Crystal  Case  Functional  Remark  Transition-state Ir–O bond length for the bond being broken [Å]  Imaginary frequency of the transition state (magnitude, rigid slab) [1/cm]  Bader charge on the adsorbate in the transition state (net) [e]  Zero-point energy correction to the forward activation energy [eV]
reaction Ir(C2H4)2(acac)* → Ir(C2H4)2* + acac* on Ir(111) precovered with 11.2 Al per nm²  1.61 nm² cell, acac: acetylacetonate  rev-vdW-DF2  the surface itself rearranges; the search may have missed a lower arrangement of the layer; DFT didn't follow the whole path  2.31  23  -3.13  -0.02